Calculated properties

| compound | symmetry | theory | atomic volume [Å³ per atom] |
|---|---|---|---|
| monoclinic PtZn8Ga2 | C2/m | r²SCAN | 15.8 |